First-principles data

compound & symmetry & functional & result \\
\hline
MgZn2N2 & P-3m1 & r2SCAN meta-GGA & ⟨ε_static⟩ 29.3; average polar optical phonon energy ħω_po 61 meV; mean phonon frequency 37 meV \\
Ni2CaSi2 & I4/mmm & r2SCAN meta-GGA & temperature coefficient of resistivity at room temperature 0.38 % per K; electrical resistivity at 77 K 1.7 micro-ohm cm; resistivity of a 8 nm nanowire along the most favorable of the three axes at room temperature 22 micro-ohm cm; current-weighted electron mean free path at room temperature 7.9 nm; Drude momentum relaxation time at room temperature 12 fs; electronic thermal conductivity κe at room temperature estimated using the Wiedemann-Franz law 56 W/mK \\